Calculated properties

Compound  Symmetry  System  Theory  Remark  Result
amorphous InGaZnO4 of low density (4.75 g/cm³)  -  O atom (bonded to 1 In, 2 Ga and 1 Zn; to 1 In and 2 Ga without the defect; 2.68 Å from the defect) at an O vacancy (charge +2; the missing O was bonded to 2 Ga and 2 Zn; nearest metals Ga at 1.7 Å, Zn at 2.1 Å, Ga at 2.5 Å, Zn at 2.7 Å and Ga at 3.1 Å)  r2SCAN  not checked against measurements; a learned potential made the glass; includes a lasting rearrangement of the glass; without the cell's charged background, about 0.2 eV higher per unit of positive charge; with the core hole its sign may differ  initial-state oxygen 1s core-electron binding energy minus its mean value in the film without defects 0.74 eV; O 1s binding energy shift in the initial-state approximation, relative to the same atom without the defect 0.13 eV
vitreous Hf2Si2O5N2  -  reaction Si-O + H2 → Si-H + H-O of one molecule with one Si-O bond, at one 1.63 Å bond picked for a low product, with the attacked Si bonded to 1 O and 3 N, and the leaving O to 1 Si and 2 Hf at angles of 123° and 126° to the bond  PBE0-D3(BJ) on r2SCAN+rVV10 geometries  the same calculation in r2SCAN+rVV10 missed its lab check on reaction energies; a learned potential made the glass; other bonds change too; the search is unsure in glasses with a metal  reaction energy relative to the gas-phase molecule and the pristine glass (negative = exothermic) 0.06 eV
Pd at an Ti site in a-TiSi  -  mean of the per-site values  r2SCAN  not checked against measurements; a learned potential made the glass; some hops differ from the host atom's; sites were chosen for an easy hop of the host's atom  binding energy of the solute–V_Ti pair at neighbouring sites (positive = bound) -0.03 eV
tetragonal rutile O2Sn  -  As-for-O substitution, defect charge +3, off-center As resembling an interstitial next to a vacancy, scattering by free carriers excluded, 1e20 defects per cm³, mean over crystal directions  HSE06 (partly with r2SCAN force constants) + T-matrix and Boltzmann transport  the same calculation in r2SCAN missed its lab check on dopants that give free carriers; the defect's scattering is probably a little low  lattice thermal conductivity at 300 K with defect scattering from force-constant changes only 22.9 W/mK
reaction RuCp2* → Ru(Cp)* + (Cp)* on Ru(0001) precovered with 7.5 CO per nm²  -  surface cell area 1.59 nm²  rev-vdW-DF2  this method missed its lab check on clean surfaces' barriers; any barrier to entering the layer is left out; DFT didn't follow the whole path  E_TS − E(gas-phase reactant) -0.36 eV
orthorhombic Hf0.5Zr0.5O2 between TiN(111) electrodes  -  Ti atom (bonded to 1 H at 1.79 Å, 3 N at 2.06 to 2.12 Å and 1 O at 2.54 Å; bonded to the added H; in the electrode's outer plane that the polarization points away from) at interstitial H (1.8 Å into the orthorhombic Hf0.5Zr0.5O2 from the electrode's outer plane that the polarization points away from) in a stack  PBEsol ΔSCF on r2SCAN geometries  atoms' shifts narrowly missed their lab check; one small model of the interface; the stack's own moments are left out  defect-induced shift in the Ti 2p binding energy of the same atom 0.12 eV; Ti 2p initial-state shift referenced to the same atom without the defect 0.03 eV; Ti 2p ΔBE, final-state part (with defect minus without, same atom) 0.09 eV
bare tetragonal W2N(001), of the β-Mo2N type  -  ordered monolayer of the amine C12H27N (R-NH2 → RNH2*, R = dodecyl), 3.64 molecules per nm², 2 per cell  optB88-vdW on rev-vdW-DF2 geometries  this kind of calculation missed its lab check; such changes were mostly too negative; noisy by about 0.05 eV  work function shift relative to the uncoated surface -2.23 eV
diamond cubic Si  Fd-3m  Se on Si's site next to interstitial Ni, net spin 1 μB at charge +1 and 0 μB at charge 0  r2SCAN  such energies were too low in their lab check  vertical emission energy for radiative electron capture at charge state +1 0.27 eV; vertical absorption energy for exciting an electron from the defect at charge 0 to the conduction band 0.34 eV; vertical emission energy for recombination of a valence band hole with the defect in charge state 0 0.44 eV; vertical photoionization energy for hole emission from charge state +1 0.50 eV
bare (110) surface of RuAl  -  ordered monolayer of the amine C6H7N (R-NH2 → RNH2*, R = phenyl), 3.99 molecules per square nanometre, with 2 in the computational cell  optB88-vdW on rev-vdW-DF2 geometries  not checked against measurements; r2SCAN+rVV10's magnetism here may be an artefact  energy of reaction per attached molecule starting from the unfunctionalised substrate and the gas (negative if downhill) -1.17 eV
hydroxylated m-HfO2(-111) (2.3 terminal OH nm⁻², 2.3 bridging OH nm⁻²)  -  reaction O-Si(OEt)3* + H2O → O-Si(OH)(OEt)2* + EtOH (co-reactant's ligand exchange; following O-H* + Si(OEt)4 → O-Si(OEt)3* + EtOH; the grafted Si is bonded to two O of the surface), 1.31 nm² surface cell  RPBE//r2SCAN+rVV10  r2SCAN+rVV10 missed its lab check on barriers; a higher saddle may lie on the way; the barrier may be largely the molecule's release from another site  activation energy with respect to the adsorbed reactant 1.51 eV; apparent barrier referenced to separated reactants 0.89 eV
amorphous-phase Ga2O3  -  O atom (neighbours Ga at 1.78 Å (which has 4 O), Ga at 1.86 Å (4 O), Ga at 2.10 Å (5 O); 2.37 Å from the defect) at an O vacancy holding one H (charge +1; as H on metal; the missing O was bonded to 3 Ga; nearest metals Ga at 1.9 Å, Ga at 2.2 Å, Ga at 2.2 Å, Ga at 3.2 Å and Ga at 3.4 Å)  r2SCAN  such values missed their lab check; a learned potential made the glass  oxygen-17 quadrupolar coupling C_Q 5.57 MHz; electric field gradient asymmetry parameter 0.64
Hf(NEtMe)4 adsorbed on α-cristobalite SiO2(101) with 4.9 F per nm²  -  coverage 0.61 × 10¹⁴ cm⁻², molecular state  ωB97M-V//r2SCAN+rVV10  not checked against measurements  binding energy to the surface (negative if bound) -1.02 eV
hydrogen loss from adsorbed CH3CH(CH3)N (CH3CH(CH3)N* → CH3C(CH3)N* + H*) on the Ni/Si-terminated NiSi(010) slab with bulk axes b < a < c  -  -  rev-vdW-DF2  this method missed its lab check  activation barrier relative to the adsorbed reactant 1.03 eV
gaseous VCl3(NHtBu)  -  name: (tert-butylamido)trichlorovanadium  PBE0-D3(BJ)//ωB97X-D3(BJ)  not checked against measurements  vertical electron affinity (VEA) 2.43 eV; adiabatic electron affinity 2.95 eV; vertical detachment energy of the anion 3.36 eV
single-layer WS2 with an amorphous HfO2 overlayer  -  O dangling bond (backed by two Hf) with Cl in place of the O (charge 0; 1.0 Å into the amorphous HfO2 from the interface; nearest its centre are Cl at 0.0 Å, Hf at 2.4 Å and Hf at 2.7 Å) in a stack  PBEsol on HSE06+D3(BJ) geometries  atoms' shifts narrowly missed their lab check; one small model of the interface  initial-state contribution to the defect-induced O 1s binding-energy shift of an atom 3.2 Å from the defect's center 0.00 eV; initial-state contribution to the defect-induced S 2p binding-energy shift of an atom 3.2 Å from the defect's center -0.08 eV; initial-state contribution to the defect-induced S 2p binding-energy shift of an atom 3.5 Å from the defect's center -0.05 eV; average initial-state O 1s BE shift due to the defect for 3 atoms 3.6 Å from its center 0.04 eV; initial-state contribution to the defect-induced O 1s binding-energy shift of an atom 3.8 Å from the defect's center 0.06 eV; average initial-state O 1s BE shift due to the defect for 2 atoms 3.9 Å from its center 0.03 eV
clean (100) surface of germanium with p(2×2) ordering of buckled dimers  -  N atom (bonded to 2 C and Zr; one of 2 alike) of intact adsorbed Zr(NMe2)4, at a coverage of 0.78/nm²  r2SCAN ΔSCF on r2SCAN+rVV10 geometries  not checked against measurements  N 1s BE shift vs. N bonded to 2 C and Zr in TDMAZ vapor 0.16 eV; ΔE_B(N 1s), initial-state part (vs. N bound to 2 C and Zr in gas-phase Zr(NMe2)4) 1.78 eV; ΔE_FS(N 1s) relative to N bonded to 2 C and Zr in gaseous Zr(NMe2)4 -1.62 eV
short-circuited Ni(111)/wurtzite Al0.75Y0.25N(0001)/Ni(111) capacitor  -  8 cation planes thick, ordered alloy with zigzag chains of the rarer cation, fcc Ni strained to fit the film, abrupt single-domain model, at the interface the polarization points away from  r2SCAN+rVV10  not checked against measurements  2D density of Y(film)···Ni(electrode) close contacts 10.7 per nm²; min. contact length (film Y to electrode Ni) 2.73 Å; mean interfacial bond length between film Y and electrode Ni 3.05 Å
reactant complex of the gas-phase protolysis Ti(N(CH3)2)2Cl2 + HCOOH → Ti(N(CH3)2)2(HCOO)Cl + HCl  -  singlet state  ωB97M-V//ωB97X-D3(BJ)  not checked against measurements  enthalpy change from the free reactants at 298 K -40.7 kJ mol⁻¹
4H-CSi  -  Al-for-Si substitution complexed with a F-for-C substitution, lowest-energy configuration for each charge state  r2SCAN  not checked against measurements  lowest principal elastic dipole moment at charge +2 and E_F = E_v (positive sign: defect expands the lattice) 4.6 eV; middle of the three eigenvalues of the elastic dipole P, charge state q = +2, Fermi level pinned at the VBM, P > 0 for expansion 9.7 eV; most positive principal value of the elastic dipole tensor for charge state +2, Fermi level pinned at the VBM (positive for an expansive defect) 14.1 eV
HfO2/SiO2 on strained Si0.5Ge0.5(001) lattice-matched in plane to Si  -  Si atom (bonded to 3 Ge at 2.36 to 2.38 Å and 1 Si at 2.38 Å; 5.5 Å from the defect's centre; 6.0 Å into the Si0.5Ge0.5 from the Si0.5Ge0.5/SiO2 interface at the channel's upper face) at interstitial H (charge +1; 8.1 Å into the Si0.5Ge0.5 from the Si0.5Ge0.5/SiO2 interface at the channel's lower face) in a stack  HSE06 ΔSCF  atoms' shifts narrowly missed their lab check; one small model of the interface; the alloy is an ordered stand-in; includes a wider rearrangement of the stack; atoms move off their sites; the frozen core made Si's shifts 12% too large in test molecules  defect-induced shift in the Si 2p binding energy of the same atom 0.22 eV
interstitial O near the interface of HfO2 on GaN(0001)  -  1.0 Å into the amorphous HfO2 from interface 1, the Ga face, (0001), of GaN against HfO2, bonded to 2 Ga + 1 N at charge +2, bonded to 1 Ga + 2 Hf at charge -2  HSE06  one site in one model; the defect moves or rebonds away from this site; its depth differs with its charge; this method missed its lab check  E(+2/0) − E_V, with E_V of GaN 0.56 eV; trap level (+2/0) below E_C of GaN 2.65 eV; E(+2/0) − E_V, with E_V of amorphous HfO2 1.56 eV; E_CBM(a-HfO2) − ε(+2/0) 3.99 eV
IrH(CO)4 adsorbed on O-precovered Ir(111) with 7.4 O atoms per nm²  -  surface cell area 1.61 nm²  optB88-vdW//rev-vdW-DF2  the same calculation in rev-vdW-DF2 missed its lab check on clean surfaces; an adsorbed state may be short-lived  ΔE_ads (negative for stable adsorption) -1.80 eV
B4C  Cm  interstitial Pt  G0W0@r2SCAN + r2SCAN relaxation energies  a lower state may be missing; spin-orbit coupling matters here, and is left out; less sure for a partly filled d or f shell; the host's gap may be too narrow; not converged with the cell's size; not checked against measurements  E(+1/0) - E_VBM 0.96 eV; E(0/-2) - E_VBM 3.21 eV
single Pd adatom at a type-A step edge (square microfacet) of Ni(111)  -  -  transition-state theory on RPBE  the same calculation in r2SCAN+rVV10 missed its lab check on barriers  k_hop,down per path (T = 25 °C) 190 s⁻¹; k_hop,down per path (T = 100 °C) 19000 s⁻¹; k_hop,down per path (T = 250 °C) 3.6e+06 s⁻¹; k_hop,down per path (T = 400 °C) 6.5e+07 s⁻¹
surface reaction CH3OH(ads) → CH3(ads) + OH(ads) on CH2CHCHCH2-covered Mo(110) (1.8 CH2CHCHCH2 per nm²)  -  surface cell area 1.12 nm²  harmonic transition-state theory on r2SCAN+rVV10//rev-vdW-DF2  the same calculation in rev-vdW-DF2 missed its lab check on clean surfaces' barriers; the layer has a lower arrangement that the search missed  log10 of the forward rate coefficient in s⁻¹ at 200 °C 4.5; log10 of the forward rate coefficient in s⁻¹ at 300 °C 6.2; log10 of the forward rate coefficient in s⁻¹ at 400 °C 7.4; log10 of the reverse rate constant in s⁻¹ at 300 °C, per site at unit coverages -13.4
amorphous SiBCN with 8% H (modelled as Si28B24N54C8H10)  -  reaction B-N + HBr → B-Br + H-N of one molecule with one B-N bond, at one 1.45 Å bond picked for a low transition state, with the attacked B bonded to 3 N, and the leaving N to 1 H and 2 B at angles of 104° and 118° to the bond  PBE0-D3(BJ) on r2SCAN+rVV10 geometries  the same calculation in r2SCAN+rVV10 missed its lab check on reaction energies; the glass is a bond-switching model; this glass's gap and easiest reactions may be those of defects; the molecule splits at another bond first; the attacked bond doesn't fully break  reaction energy relative to the gas-phase molecule and the pristine glass (negative = exothermic) -1.84 eV
a-GaZnO (Ga:Zn = 5:1)  -  O atom (bonded to 2 Ga and 1 Zn; 2.97 Å from the defect) at interstitial H (charge -1; as a hydroxyl; nearest metals Ga at 2.4 Å, Ga at 2.5 Å, Ga at 2.6 Å, Ga at 2.6 Å and Ga at 2.9 Å)  r2SCAN  such values missed their lab check; a learned potential made the glass; metals trap two of the electrons; includes a lasting rearrangement of the glass  oxygen-17 quadrupolar coupling C_Q 5.53 MHz; electric field gradient asymmetry parameter 0.66
gaseous TaF2I3  -  -  ωB97X-D3(BJ)  -  dipole moment 0.02 D
TiSi  Pnma  Zr on Ti's site, rich limits set by the pure elements or spontaneous vacancies, ignoring other compounds  PBEsol on r2SCAN geometries  not checked against measurements  solution energy of Zr under Ti-rich conditions, relative to bulk Zr -0.04 eV; solution energy of Zr under Si-rich conditions, relative to bulk Zr -1.74 eV
PF3 on the Mo/Si-terminated (110) surface of tetragonal MoSi2  -  -  optB88-vdW//rev-vdW-DF2  the same calculation in rev-vdW-DF2 missed its lab check  ΔE_ads (negative for stable adsorption) -1.74 eV; ΔE_f (vs. HF(g), PH3(g), H2(g)) -3.28 eV
BN  F-43m  S on N's site next to a vacancy of B, charge +1, spin 1/2, about Cs symmetry, nucleus: N with 3 B at 1.53 to 1.56 Å, 2.86 Å from the atom with the most spin  PBEsol on HSE06 geometries  may be spin-contaminated  ¹⁴N Fermi contact hyperfine constant -24.6 MHz; nitrogen-14 anisotropic hyperfine parameter (A∥ − a)/2 -16.5 MHz; C_Q(¹⁴N) 1.93 MHz; Voronoi atomic spin population ρ -0.289 electrons
rearranged form of amorphous Si3N4 with NH2 and NH  -  one impact of a neutral 35 eV Ar atom, incident along the normal, aimed at a point 0.1 Å from the middle of the widest gap between the top atoms, on a line that passes 1.87 Å from H 2.1 Å below the top and 0.54 Å from N 3.1 Å below the top, slab at 0 K, depths below the host's highest atom, negative above it  r2SCAN molecular dynamics  the total energy wasn't well conserved; one trajectory, not a mean; a learned potential made the glass  potential energy change ΔV at 293.9 fs along the trajectory 11.08 eV; potential energy change ΔV at 349.9 fs along the trajectory 9.33 eV